Simulation summary

According to r²SCAN0, Tl3VSe2S2 (space group Fmm2) (remark: doubtful: it includes the strain energy of another functional's geometry) has a ΔE_mix vs. I-43m Tl3VSe4 and I-43m Tl3VS4 of -2.064 meV per atom.